DFT results

formula	space group	theory	result
TiAt$_2$O$_7$	Cmcm	DFT (r2SCAN)	average Bader charge of Ti 2.38 e; average Bader charge of At 2.85 e; average Bader charge of O -1.16 e
EuPd(IO$_3$)$_4$	P1	DFT (r2SCAN)	average Bader charge of Eu 1.90 e; average Bader charge of Pd 0.92 e; average Bader charge of I 2.66 e; average Bader charge of O -1.12 e